Simulation summary

clean amorphous InGaZnO4 surface, surface Zn atom (bonded to 3 O, and to O of the adsorbate; 1.6 Å below the adsorbate-free surface's top heavy atom) beside intact adsorbed CoCp(CO)2, adsorption density 0.86 nm⁻² by PBEsol ΔSCF on r2SCAN+rVV10 geometries (remark: its lab check passed, but had no case like this; one small patch, and a learned potential made the glass; a bond of the surface opens) → XPS chemical shift of Zn 2p3/2 from the substrate component 0.24 eV